1. gas-phase silylation Ni(dmap)2 + SiH2Cl2 → Ni(SiHCl2)(dmap) + Hdmap, Hdmap: 1-dimethylamino-2-propanol, dmap: 1-dimethylamino-2-propoxide: transition-state theory with Eckart tunneling on ωB97M-V//ωB97X-D3(BJ) (ωB97X-V for some structures) (remark: not checked against measurements; needs a change of spin, so may be far slower; another path, which needs no crossing of spins, may set the rate) log10 of the high-pressure-limit rate constant (cm³ molecule⁻¹ s⁻¹) for the triplet pathway at 100 °C -23.1, log10 of the high-pressure-limit rate constant (cm³ molecule⁻¹ s⁻¹) for the triplet pathway at 200 °C -20.6, log10 of the high-pressure-limit rate constant (cm³ molecule⁻¹ s⁻¹) for the triplet pathway at 300 °C -19.5, log10 of the high-pressure-limit rate constant (cm³ molecule⁻¹ s⁻¹) for the triplet pathway at 400 °C -18.8